Computed values

the gas-phase dissociative ionization e⁻ + SiMeBr3 → SiBr3⁺ + CH3 + 2 e⁻
functional: r2SCAN-D4//ωB97X-D3(BJ)
remark: not checked against measurements
thermochemical threshold at 0 K: 11.20 eV

gas-phase ion-pair formation e⁻ + BH2(SMe) → BH(SMe)⁺ + H⁻ + e⁻
functional: r2SCAN-D4//ωB97X-D3(BJ)
remark: not checked against measurements
thermochemical threshold at 0 K: 10.83 eV

gas-phase dissociative ionization e⁻ + Hacnac → CH3NHC(CH)CH3⁺ (rearranged) + CH3CO + 2 e⁻, parent molecule: 4-methylamino-3-penten-2-one
functional: ωB97M-V//ωB97X-D3(BJ)
thermochemical threshold at 0 K: 9.18 eV

gas-phase ion-pair formation e⁻ + SiMe3(StBu) → SiMe2(StBu)⁺ + CH3⁻ + e⁻
functional: PBE0-D3(BJ)//ωB97X-D3(BJ)
remark: not checked against measurements
thermochemical threshold at 0 K: 9.59 eV

gas-phase ion-pair formation e⁻ + Cu(acac)(NH3) → Cu(NH3)⁺ + acac⁻ + e⁻, acac: acetylacetonato
functional: PBE0-D3(BJ)//ωB97X-D3(BJ)
remark: not checked against measurements
thermochemical threshold at 0 K: 7.08 eV

gas-phase dissociative electron attachment e⁻ + C6HF5 → C6HF4⁻ (SMILES Fc1[c]cc(F)c(F)c1F) + F, parent molecule: pentafluorobenzene
functional: PBE0-D3(BJ)//ωB97X-D3(BJ)
remark: not checked against measurements
thermochemical threshold at 0 K: 2.93 eV

dissociative electron attachment to gas-phase WF5(NH2) producing WF5⁻ and NH2
functional: PBE0-D3(BJ)//ωB97X-D3(BJ)
remark: not checked against measurements
thermochemical threshold at 0 K: 1.08 eV

the gas-phase dissociative ionization e⁻ + WO2F → WO2⁺ + F + 2 e⁻
functional: CCSD(T)//ωB97X-D3(BJ)
remark: not checked against measurements; some of this molecule's thresholds have a large triples correction
thermochemical threshold at 0 K: 14.83 eV

gas-phase dissociative ionization e⁻ + butyrolactone → C4H5O2⁺ (SMILES O=C1[CH]CCO1) (rearranged) + H + 2 e⁻, parent molecule: γ-butyrolactone
functional: PBE0-D3(BJ)//ωB97X-D3(BJ)
thermochemical threshold at 0 K: 12.32 eV

gas-phase dissociative ionization e⁻ + SiEt3Cl → SiEt3⁺ + Cl + 2 e⁻
functional: B2GP-PLYP-D3(BJ)//ωB97X-D3(BJ)
remark: not checked against measurements
thermochemical threshold at 0 K: 10.98 eV

gas-phase dissociative ionization e⁻ + iBu → Me2C=CH2⁺ + H + 2 e⁻, parent molecule: isobutyl radical
functional: PBE0-D3(BJ)//ωB97X-D3(BJ)
remark: not checked against measurements
thermochemical threshold at 0 K: 10.17 eV

electron-induced loss of a singly charged bromine cation from gas-phase ScBr3 leaving neutral ScBr2 and 2 free electrons
functional: r2SCAN-D4//ωB97X-D3(BJ)
remark: not checked against measurements
thermochemical threshold at 0 K: 16.40 eV

gas-phase dissociative ionization e⁻ + AlCl(OEt) → AlCl⁺ + OEt + 2 e⁻
functional: B2GP-PLYP-D3(BJ)//ωB97X-D3(BJ)
remark: not checked against measurements; a structure keeps a stray imaginary mode
thermochemical threshold at 0 K: 12.01 eV

the gas-phase dissociative electron attachment e⁻ + AlH2Ph → AlHPh + H⁻
functional: CCSD(T)//ωB97X-D3(BJ)
remark: not checked against measurements
thermochemical threshold at 0 K: 2.92 eV

the gas-phase dissociative ionization e⁻ + AlBr3(py) → AlBr3⁺ + pyridine + 2 e⁻, py: pyridine
functional: r2SCAN-D4//ωB97X-D3(BJ)
remark: not checked against measurements
thermochemical threshold at 0 K: 11.95 eV

gas-phase ion-pair formation e⁻ + HfCl3(dmp) → HfCl2(dmp)⁺ + Cl⁻ + e⁻, dmp: 3-dimethylaminopropyl
functional: ωB97M-V//ωB97X-D3(BJ)
remark: not checked against measurements
thermochemical threshold at 0 K: 7.00 eV